DFT results

low quartz (silica), N_O–H_i, charge +1, spin 1/2, about C1 symmetry, nucleus: O with 2 Si at 1.59 to 1.63 Å, 2.62 Å from the atom with the most spin
functional: DD-PBE0 on HSE06 geometries
isotropic part of the ¹⁷O hyperfine tensor: -6.45 MHz
¹⁷O axial hyperfine parameter b with A∥ = a + 2b: -3.26 MHz
¹⁷O quadrupole coupling constant: -5.28 MHz
Voronoi spin population of the atom: 0.015 electrons

amorphous InGaZnO4 cooled from the melt at 270 K/ps, O atom (bonded to 1 In and 2 Ga; 2.91 Å from the defect) at interstitial H (charge +1; as a hydroxyl; nearest metals Ga at 2.5 Å, Zn at 2.5 Å, Ga at 2.7 Å, Ga at 3.4 Å and In at 3.4 Å)
functional: LAK on r2SCAN geometries
remark: such values missed their lab check; a learned potential made the glass
nuclear quadrupole coupling constant C_Q of ¹⁷O: 5.47 MHz

bare Ru(0001), reaction Hf(NEtMe)4 → C12H31HfN4* + H* (by C-H scission; Hf(NEtMe)4 = tetrakis(ethylmethylamido)hafnium) at a full inhibitor layer of bis(dimethylamino)dimethylsilane (bound by SiMe2(NMe2)2 → SiC6H17N2* + ½ H2; 1.9 per nm²), less one molecule per cell,, 1.57 nm² cell, gas at 10 Pa
functional: transition-state theory on rev-vdW-DF2//r2SCAN+rVV10
remark: not checked against measurements; assumes that the H is carried off; with estimated vibrations
log10 of the net turnover frequency in s⁻¹ at 150 °C, neglecting competing reactions: -1.3
log10 of the net turnover frequency in s⁻¹ at 250 °C, neglecting competing reactions: -2.4
log10 of the net turnover frequency in s⁻¹ at 350 °C, neglecting competing reactions: -3.1

amorphous Al2O3 surface with an OH density of 7.2 nm⁻², reaction PH3 → PH2* + H*, lateral cell area: 1.11 nm²
functional: ωB97M-V//r2SCAN+rVV10
remark: not checked against measurements; one patch of a glass that a learned potential made; the slab has a lower form
ΔEr for forming the adsorbed products from the non-interacting reactants, with the surface annealed: 1.24 eV

an isolated pair of neutral Au and Hg atoms, lowest electronic state found, relative to the separate atoms
functional: scalar-relativistic Hartree-Fock
remark: not checked against measurements
interaction energy at a separation of 1 Å: 382.5 eV
interaction energy at a separation of 1.1 Å: 248.2 eV
interaction energy at a separation of 1.2 Å: 163.3 eV
interaction energy at a separation of 1.3 Å: 108.5 eV
interaction energy at a separation of 1.4 Å: 72.59 eV
interaction energy at a separation of 1.5 Å: 48.35 eV

pair of neutral C and Ga atoms in vacuum, lowest-energy electronic state found
functional: scalar-relativistic r2SCAN
energy of the highest occupied orbital at an internuclear distance of 0.4 Å: -6.18 eV
energy of the highest occupied orbital at an internuclear distance of 0.45 Å: -7.32 eV
energy of the highest occupied orbital at an internuclear distance of 0.5 Å: -7.22 eV
energy of the highest occupied orbital at an internuclear distance of 0.6 Å: -7.30 eV
energy of the highest occupied orbital at an internuclear distance of 0.7 Å: -7.01 eV
energy of the highest occupied orbital at an internuclear distance of 0.8 Å: -7.00 eV

gaseous c-Si6H12, name: cyclohexasilane
functional: r2SCAN-D4//ωB97X-D3(BJ)
adiabatic ionization potential: 8.59 eV

single Si adatom on the Ni(111) surface
functional: transition-state theory on r2SCAN+rVV10 with RPBE's prefactor
remark: this method missed its lab check on barriers
per-path rate constant for hopping in the lowest-barrier direction at 25 °C: 4.2e+10 s⁻¹
per-path rate constant for hopping in the lowest-barrier direction at 100 °C: 1e+11 s⁻¹

CO adsorbed on OH/H2O-terminated GaN(0001), 3 OH and 1 H2O per 4 top Ga atoms, not dissociated, surface concentration 0.95E14 cm-2
functional: r2SCAN+rVV10
remark: the slab has an unscreened polarization field; the surface is metastable, as it has a lower form; at best metastable, as a reacted form is lower in r2SCAN+rVV10
shortest non-bonded adsorbate C to surface H distance: 2.16 Å
largest C-O bond length change, adsorbed minus free molecule: 0.000 Å

Co(CO)(NO)(a) → Co(NO)(a) + CO(a), CoSi(100), Co/Si termination
functional: r2SCAN+rVV10//rev-vdW-DF2
remark: the same calculation in rev-vdW-DF2 missed its lab check; the slab's lower magnetic state isn't used
barrier height from the adsorbed reactant to the transition state: 0.45 eV

Si-terminated fluorite NiSi2(111) roughened by 0.75 monolayer of its own atoms on random lattice sites, averaged over 2 configurations, as-cleaved spacing of 0.78 Å between the top layer and the next (Ni) layer, 151 Å² surface cell
functional: LAK + Boltzmann transport
remark: the same calculation in r2SCAN missed its lab check on pure metals
surface diffuseness 1 − p (0 = fully specular): 0.740
dρ/d(1/t) per surface in the thick-film limit: 23.20 μΩ cm nm

pair of neutral Rb and Ag atoms in vacuum, most stable electronic state found, E = 0 for the dissociated atoms
functional: scalar-relativistic ωB97M-V
remark: not checked against measurements
interaction energy at a separation of 2.2 Å: 0.642 eV
interaction energy at a separation of 2.4 Å: -0.451 eV
interaction energy at a separation of 2.6 Å: -1.050 eV

dissociative electron ionisation of an isolated POF2 molecule into POF⁺, atomic fluorine and 2 outgoing electrons
functional: ωB97M-V//ωB97X-D3(BJ)
remark: not checked against measurements
reaction threshold energy from thermochemistry at 0 K: 15.02 eV

β-silicon nitride, O_i, charge -1, spin 1/2, about Cs symmetry, nucleus: N with 3 Si at 1.73 to 1.74 Å, 2.94 Å from the atom with the most spin, mean of 2 alike
functional: HSE06
remark: this charge is never the stable one
¹⁴N principal hyperfine coupling constant (smallest in magnitude): -0.71 MHz
principal component of A(¹⁴N) with the second-largest magnitude: -1.20 MHz
¹⁴N hyperfine A-tensor eigenvalue with the largest absolute value: -1.36 MHz
core contribution to A_iso(¹⁴N): -0.05 MHz

a-InGaZnO (In:Ga:Zn = 2:1:2), O atom (bonded to 1 In and 3 Zn; 3.66 Å from the defect) at an O vacancy holding one H (charge +1; as H on metal; the missing O was bonded to 2 In and 2 Zn; nearest metals In at 2.1 Å, In at 2.3 Å, Zn at 2.5 Å, Zn at 3.1 Å and In at 3.7 Å)
functional: HSE06 on r2SCAN geometries
remark: such values missed their lab check; a learned potential made the glass; the sign means little, as η is near 1
nuclear quadrupole coupling constant C_Q of ¹⁷O: 2.23 MHz

Ta_W in free-standing monolayer 2H-WS2
functional: dielectric-dependent range-separated hybrid r2SCAN
remark: depends on the cell's size; a charge is only barely stable; such values missed their lab check
(+/0) charge transition level above the VBM: 0.07 eV
(+/0) charge transition level below the CBM: 2.86 eV
defect level ε(+1/0) with respect to the vacuum level: -6.36 eV

a-InGaZnO (In:Ga:Zn = 1:1:4), O atom (neighbours In at 2.05 Å (which has 4 O), In at 2.25 Å (6 O), In at 2.27 Å (6 O), Zn at 2.28 Å (4 O); 1.96 Å from the defect) at an O vacancy (charge +2; the missing O was bonded to 1 In and 3 Zn; nearest metals Zn at 1.9 Å, Zn at 2.1 Å, In at 2.2 Å, Zn at 2.5 Å and Zn at 3.6 Å)
functional: HSE06 ΔSCF on r2SCAN geometries
remark: not checked against measurements; a learned potential made the glass; without the cell's charged background, about 0.2 eV higher per unit of positive charge
O 1s core-level shift (CLS) from the mean O binding energy in the pristine film: 0.47 eV

Al in place of Hf at the 180° domain wall on (010) in polar orthorhombic (Pca21) Hf0.5Zr0.5O2, with the tetragonal pattern kept and the polar layers in register, cations ordered in planes that alternate along c, at +1% biaxial strain across the polar axis, charge -1, defect at (0, 0, 0) of the non-polar parent's cell, one defect per 53 Å² of wall, wall moving with oxygen staying in its cation tetrahedron
functional: PBEsol on r2SCAN+rVV10 geometries
remark: not checked against measurements
activation energy for motion of an equal area of pristine domain wall: 0.179 eV

*CH3CH(CH3)NC(CH3)NC(CH2)CH3 + *O → *CH3CH(CH2)NC(CH3)NC(CH2)CH3 + *OH on Cu(111)
functional: rev-vdW-DF2
d(C–H) at the transition state for the bond being cleaved: 1.46 Å
H-O separation at the saddle point for the nascent bond: 1.20 Å
magnitude of the imaginary frequency at the transition state in the rigid-slab approximation: 1385 cm-1
total net Bader charge of the adsorbed species in the TS geometry: -1.39 e
E_ZPE(TS) − E_ZPE(IS): -0.17 eV

a-InGaZnO (In:Ga:Zn = 1:3:2), Ga atom (bonded to 5 O; 3.29 Å from the defect) at an O vacancy holding two H (charge 0; as two H on metals; the missing O was bonded to 1 In, 1 Ga and 2 Zn; nearest metals Zn at 1.7 Å, Ga at 1.9 Å, Zn at 2.3 Å, In at 2.4 Å and Zn at 3.5 Å)
functional: r2SCAN
remark: not checked against measurements; a learned potential made the glass; with the core hole its sign may differ
initial-state gallium 1s core-electron binding energy minus its mean value in the film without defects: 0.24 eV
defect-induced initial-state shift in the Ga 1s binding energy of the same atom: 0.06 eV

Br-substituted a-HfO2 (initially bare, 5.0 O nm⁻² replaced, 2 Br for each), reaction O(surface) + 2 HBr(g) → 2 Br(surface) + H2O(g), lateral cell area of 1.20 nm²
functional: HSE06//r2SCAN+rVV10
remark: not checked against measurements; a rebuilt layer, which a real surface needn't reach; one patch of a glass that a learned potential made
integral reaction energy at this coverage, averaged from zero coverage: -1.06 eV
coverage-averaged reaction energy, 2.5 nm⁻² → this coverage: -0.48 eV

Ni3Mg2P (R-3m)
functional: RPBE
remark: not checked against measurements
combined area of the spin-up and spin-down Fermi surfaces: 28.7 Å⁻²
mean Fermi velocity vF: 4.94 ×10⁵ m/s
g(EF), electronic density of states per atom at the Fermi level: 0.587 states/(eV atom)

the gas-phase dissociative electron attachment e⁻ + SeOCl → SeO⁻ + Cl
functional: ωB97M-V//ωB97X-D3(BJ)
remark: not checked against measurements
reaction threshold energy from thermochemistry at 0 K: 0.85 eV

elementary step SiH2Br* → SiH2* + Br* on Si-terminated MoSi2(10-11) (hexagonal phase)
functional: harmonic transition-state theory on r2SCAN+rVV10//rev-vdW-DF2
remark: the same calculation in rev-vdW-DF2 missed its lab check on barriers; the surface itself rearranges
log10 of the backward rate constant in site⁻¹ s⁻¹ at 300 °C and unit coverages: 4.7

hydrogenated amorphous silicon carbide (SiC:H) with 42% H (modelled as Si40C44H60), reaction Si-CH3 + HCl → Si-Cl + CH4 of one molecule with one Si-CH3 bond, at one 1.88 Å bond picked for a low transition state and as typical, with the attacked Si bonded to 4 C, and the leaving C to 3 H and 1 Si at angles of 106°, 108° and 120° to the bond, at the transition state
functional: r2SCAN+rVV10
remark: the glass is a bond-switching model; a higher saddle may lie on the way
imaginary vibrational frequency with the remaining glass atoms frozen: 366 cm-1
Si(attacked)–C(leaving) distance: 2.16 Å
r(Si_attacked–Cl_molecule): 3.57 Å
separation of the migrating hydrogen from the molecule-derived chlorine: 1.83 Å
C(leaving)–H(transferred) distance: 1.23 Å

a-InGaZnO (In:Ga:Zn = 1:3:6), O atom (bonded to 3 Ga; 2.87 Å from the defect) at an O vacancy holding two H (charge 0; as two H on metals; the missing O was bonded to 1 Ga and 3 Zn; nearest metals Ga at 1.9 Å, Zn at 2.0 Å, Zn at 2.0 Å, Zn at 2.3 Å and Ga at 3.4 Å)
functional: HSE06 on r2SCAN geometries
remark: such values missed their lab check; a learned potential made the glass
nuclear quadrupole coupling constant C_Q of ¹⁷O: 6.20 MHz

H loss from SiH3N(C(CH3)(NCH3))(CH3)* to give SiH2N(C(CH3)(NCH3))(CH3)* + H* on the Ni-terminated (100) facet of δ-Ni2Si (axis order b < a < c)
functional: RPBE//rev-vdW-DF2
remark: it probably has a faster way to split; the top lies below the separated reactants or products
barrier height from the adsorbed reactant to the transition state: 0.03 eV
energy of the activated complex relative to the reactant in the gas phase: -1.43 eV

Al0.67Sc0.33N:Y (2.08 cat%), layered hexagonal structure with the layers fixed flat, fully relaxed, single Al31Sc16YN48 SQS
functional: LDA
remark: not checked against measurements
unit-cell edge length a: 3.424 Å
c-axis length: 4.243 Å

H-covered Ge(110), reaction Ge2H6(g) + H* → GeH3* + GeH4(g) (exchange with a surface group; the molecule's Ge atom gives one of its own H atoms to the leaving group, and takes the surface's) at a surface Ge atom, 1.36 nm² cell
functional: transition-state theory on rev-vdW-DF2//r2SCAN+rVV10
remark: not checked against measurements
decadic logarithm of the rate per available site in 1/s, from the gas phase over the barrier, at 1 Torr and 300 °C: -7.0
decadic logarithm of the rate per available site in 1/s, from the gas phase over the barrier, at 1 Torr and 400 °C: -5.4
decadic logarithm of the rate per available site in 1/s, from the gas phase over the barrier, at 1 Torr and 500 °C: -4.3
log10 of the surface reaction rate constant in s⁻¹, starting from the adsorbed state, at 300 °C: 1.7
log10 of the surface reaction rate constant in s⁻¹, starting from the adsorbed state, at 400 °C: 3.4
log10 of the surface reaction rate constant in s⁻¹, starting from the adsorbed state, at 500 °C: 4.7

Ca vacancy on the Ca/Si-terminated (10-11) surface of R-3m CaSi2, bulk-terminated, minimum-surface-energy termination
functional: RPBE
remark: the same calculation in r2SCAN missed its lab check on pure metals' adatoms; a lower path may exist; uses lower magnetic states in which it wasn't relaxed; this ideal face wouldn't be stable in equilibrium
hopping barrier across [010]: 2.14 eV
diffusion activation energy normal to [010], including the defect formation energy, for the stoichiometric crystal at 300 °C: 2.45 eV

diamond cubic silicon (Fd-3m), Mo_Si, charge -1, spin 1/2, about D2d symmetry, nucleus: Si with 4 Si at 2.35 to 2.36 Å, 3.87 Å from the atom with the most spin, mean of 8 alike
functional: HSE06
remark: the isotropic part lacks core polarization
isotropic ²⁹Si hyperfine parameter A_iso: 2.46 MHz
anisotropic HF interaction constant b for ²⁹Si (defined by A∥ = a + 2b): -0.73 MHz

formation of Rh(PF3)2* and HCl* from RhCl(PF3)2* and H* on the Si-terminated (011) facet of MnP-type RhSi (b < a < c setting)
functional: RPBE//rev-vdW-DF2
activation barrier from reactants adsorbed at infinite separation: 1.32 eV